With rev-vdW-DF2, we obtain for Al(CH<sub>3</sub>)Br/Mo(321) (remark: this method missed its lab check; some starts fell apart, so it may be short-lived) a formation energy (against Al(s), HBr(g), CH4(g) and H2(g)) of -2.87 eV.
With r2SCAN ΔSCF on r2SCAN+rVV10 geometries, we obtain for a C atom (in a molecule with no bond to the surface; bonded to H and 2 N) of intact adsorbed imidazole on (101)-oriented α-cristobalite SiO<sub>2</sub> with a single-silanol surface concentration of 4.9 × 10¹⁴ cm⁻² (adsorbed at a surface density of 0.61 × 10¹⁴ per cm²) (remark: not checked against measurements) a core-level C 1s binding-energy shift (relative to C bonded to H and 2 N in gaseous imidazole) of -0.09 eV, an initial-state part of the C 1s shift (relative to C bonded to H and 2 N in gaseous imidazole) of 0.73 eV and a final-state (screening) part of the C 1s shift (relative to C bonded to H and 2 N in gaseous imidazole) of -0.82 eV.
With rev-vdW-DF2//r2SCAN+rVV10, we obtain for the reaction Zr* + Hacac(g) → Zr(acac)* + H* (on O) at a top Zr atom (originally bonded to 6 O) on unmodified (-111) face of monoclinic-phase ZrO<sub>2</sub> (cell area 1.33 nm²) (remark: not checked against measurements) a reaction energy of the ligand's uptake of -2.25 eV.
With PBE0-D3(BJ), we obtain for gaseous GaBr3(thf) (thf: tetrahydrofuran) a shortest Ga-Br distance (centre to ligand) of 2.286 Å, a longest Ga-Br distance (centre to ligand) of 2.304 Å, a Ga-O distance (centre to ligand) of 2.016 Å, an intrinsic atomic orbital charge on the central Ga of 0.62 e and a Bader charge on the central Ga of 1.53 e.